Computed values

r2SCAN gives intermetallic Gd6Co2Ga in Immm a 4s orbital population per Ga atom (occupied states) of 1.2, an EF-referenced center of mass of the occupied Ga 4s partial DOS of -6.05 eV, a 4p orbital population per Ga atom (occupied states) of 2.5 and an EF-referenced center of mass of the occupied Ga 4p partial DOS of -1.50 eV. r2SCAN predicts that intermetallic SrCu4Zn9 in I4/mcm has a heat of formation of -0.19 eV atom⁻¹. r2SCAN+U predicts that the barium iron titanium oxide Ba2FeTiO6 in P3m1 has a ħω_p of 0.31 eV, a √⟨v_F²⟩ of 0.53 ×10⁵ m/s, a ρ0λ product of 336 ×10⁻¹⁶ Ω m², a lowest free-carrier plasma energy of 0.05 eV, a max. plasma freq. of 0.38 eV and a ρλ along the most favorable axis of 230 ×10⁻¹⁶ Ω m². r2SCAN predicts that SrTb2S4 in Pnma has a principal EFG component Vzz at the Sr site of 0.25 ×10²¹ V/m², an EFG asymmetry (Sr) of 0.79, an abs(CQ) for Sr of 1.86 MHz and a max. NQR freq. (Sr) of 0.294 MHz. r2SCAN+rVV10 predicts that C13H11N3O2 in Cc has a mean net atomic charge of C from Bader analysis of 0.09 e, a mean net atomic charge of H from Bader analysis of 0.11 e, a mean net atomic charge of O from Bader analysis of -0.54 e and a mean net atomic charge of N from Bader analysis of -0.46 e. r2SCAN predicts that Ta5GeB2 in I4/mcm has an interband imaginary permittivity ε″ at 3 eV of 15 and an interband imaginary permittivity ε″ at 5 eV of 12. r2SCAN+rVV10 predicts that the barium lanthanum telluride BaLa3Te4 in Cmmm has a cell volume per atom of 35.6 Å³ per atom. HSE06 predicts that Ca6P2NCl3 in C2/m has a calculated energy gap of 2.57 eV. r2SCAN gives SrZrF6 in Fm-3m a ΔE(VB1–VB2) of 0.00 eV. r2SCAN gives the calcium yttrium germanide CaY2Ge2 in P4/mbm a Ge–Ge nearest-neighbor distance of 2.54 Å, a NN Ca–Ge separation of 3.03 Å and a NN Y–Ge separation of 3.08 Å. r2SCAN+rVV10 gives CsNaMgTe2 in C2/m an effective mass of holes in the b direction of 0.60 m_0, an effective mass of holes in a direction inclined at 10° to [10−1] of 7.1 m_0 and an effective mass of holes in a direction inclined at 10° to [101] of 11 m_0. r2SCAN+U predicts that TlIn2NpI6 in R3 has a size of the spin moment per neptunium atom with spin-orbit interaction included of 3.74 μ_B and a net spin moment μS from a spin-orbit calculation of 3.89 μB per formula unit.